harmonic transition-state theory on optB88-vdW//rev-vdW-DF2 predicts that decomposition of SiH₃N(CH₃)₂* to N(CH₃)₂* + SiH₃* on C54-structured TiSi₂(111) with Si termination and a precoverage of 4.4 CH₃CH(CH₃)O/nm² (supercell area of 1.36 nm²) (remark: the same calculation in rev-vdW-DF2 missed its lab check on clean surfaces' barriers; the layer has a lower arrangement that the search missed; the surface itself rearranges; counts from the reactant's rearranged layer; the top may be too high, as its layer is in a higher form than the reactant's; the search may have missed a lower arrangement of the layer; may be too fast, as any rise to the separated fragments isn't counted) has a log10 of the reaction probability per collision from the gas (300 °C, if the layer doesn't block it) of -29.7.
harmonic transition-state theory on optB88-vdW//rev-vdW-DF2 predicts that the reaction Al(CH3)3* → Al(CH3)2* + CH3* on Al/Ni-terminated NiAl(110) precovered with 3.0 (EtCp) per nm² (supercell area of 1.64 nm²) (remark: the same calculation in rev-vdW-DF2 missed its lab check on clean surfaces' barriers; the saddle has no imaginary mode on a rigid slab; the layer rearranges into a higher form than its reference, and a lower one may exist; any barrier to entering the layer is left out) has a log10 of the reaction probability per collision from the gas (300 °C, if the layer doesn't block it) of -4.7.